First-principles data

## Sc2HfGe2(100) surface (space group P4/mbm), 7.1 Å slab
AM05 results
E_vac − E_F: 3.07 eV

## Sc5GaN6(010) surface (space group C2/m), 4.7 Å slab
DFT (PBEsol) results
E_vac − E_F: 3.47 eV

## Cr2Rh5(001) surface (space group C2/c), 10.1 Å slab
DFT (r2SCAN) results
remark: doubtful
E_vac − E_F: 4.33 eV

## β′-TiNi2Al(110) surface, 4.1 Å slab
DFT (r2SCAN) results
E_vac − E_F: 4.33 eV

## Hf2MnRh(110) surface (space group Fm-3m), 11.2 Å slab
DFT (PBEsol) results
E_vac − E_F: 4.27 eV

## RhPtNi2(110) surface (space group P4mm), 7.5 Å slab
DFT (r2SCAN) results
remark: doubtful
E_vac − E_F: 5.09 eV

## Ca2Ag(100) surface (space group I4/mmm), 7.3 Å slab
HISS results
E_vac − E_F: 2.96 eV

## Rh6Al2B(111) surface (space group Fm-3m), 18.0 Å slab
optB88-vdW results
E_vac − E_F: 5.23 eV

## Cu2VS4 (space group P-42m), 2D sheet, layer count 2
DFT (r2SCAN) results
E_vac − E_F: 6.13 eV

## Ta4CS5(100) surface (space group C2/m), 14.6 Å slab
MS1 results
remark: doubtful
E_vac − E_F: 4.06 eV

## SrPdSi3(100) surface (space group I4mm), 8.5 Å slab
hybrid DFT (HSE06) results
E_vac − E_F: 3.89 eV

## Zr2NbIn, (110) film, about 12 Å thick, with Al for the outermost In
MS-B86bl results
E_vac − E_F: 4.02 eV

## Zr4Zn3Al (space group P4/mmm), (110) surface, 10.8 Å film
DFT-LDA results
E_vac − E_F: 4.09 eV

## YRhSb(110) surface (space group F-43m), 4.6 Å slab
AM05 results
E_vac − E_F: 3.00 eV

## Co3PtNi2 (space group P3m1), (11-20) surface, 3.8 Å film
HSEsol results
remark: doubtful: the run may have ended in a false, metastable or unconverged electronic or spin state
E_vac − E_F: 4.55 eV

## ZrNiSi(100) surface (space group Imm2), 5.9 Å slab
hybrid DFT (HSE06) results
E_vac − E_F: 4.11 eV

## Ba5Mg(100) surface (space group C2/m), 20.5 Å slab
r2SCAN+D3(BJ) results
E_vac − E_F: 2.38 eV

## BaNi2SnSb(100) surface (space group P4/nmm), 9.0 Å slab
BEEF-vdW results
E_vac − E_F: 3.86 eV

## Ca3Pd2Au(110) surface (space group P4/mmm), 9.9 Å slab
DFT-LDA results
E_vac − E_F: 3.20 eV

## Hf2TaNbGe2(001) surface (space group Immm), 14.7 Å slab
N12 results
E_vac − E_F: 2.95 eV

## L21 Zr2TiAl(110) surface, 7.2 Å slab
r2SCAN+D3(BJ)-ATM results
E_vac − E_F: 4.00 eV

## PdNi4, (100) film, about 7 Å thick ({211} on the underlying cubic axes), with Fe for the outermost Ni
DFT (PBEsol) results
E_vac − E_F: 4.45 eV

## Hf3ZrBi2As2 (space group P3m1), (11-20) surface, 7.8 Å film
DFT (r2SCAN) results
E_vac − E_F: 4.13 eV

## V2Ru2Ga(001) surface (space group Cmcm), 8.3 Å slab
DFT (PBEsol) results
E_vac − E_F: 4.86 eV

## SrPdCuGe2(100) surface (space group I-4m2), 4.3 Å slab
HSE12 results
remark: doubtful
E_vac − E_F: 3.52 eV

## BaLa2O2 (space group I4/mmm), (101) surface, 8.1 Å film
WC results
E_vac − E_F: 0.81 eV

## YAu(100) surface (space group Cmcm), 7.4 Å slab
r2SCAN+SOC results
E_vac − E_F: 3.29 eV

## La2PdZn(100) surface (space group P2_1/m), 11.1 Å slab
DFT (r2SCAN) results
E_vac − E_F: 2.65 eV

## Sc3Ru2Al(101) surface (space group P4/mmm), 9.2 Å slab
HISS results
E_vac − E_F: 3.53 eV

## NiHfAs2, film with its surfaces parallel to the (001) planes, thickness ≈ 13 Å, indices referred to the ordered cell
optB86b-vdW results
E_vac − E_F: 4.84 eV

## Ta4W(100) surface (space group I4/m), 10.9 Å slab
rVV10 results
E_vac − E_F: 4.29 eV

## BaRu2Ge2(010) surface (space group Fddd), 10.5 Å slab
DFT (PBEsol) results
E_vac − E_F: 3.94 eV